DFT results

Crystal	Case	Theory	Remark	Solution energy (taking up monoclinic HfO2 and giving off rutile TiO2) [eV per Hf]	Size of the change in the vacuum-level discontinuity caused by doping [eV]
free-standing (101)-oriented anatase TiO2 film (I41/amd, 6 cation layers thick)	unterminated 2×1 slab cell, 39 Å², 1 Hf replacing Ti, dopants in the middle of the slab	r2SCAN on r2SCAN+rVV10 geometries	not checked against measurements	0.510	0.08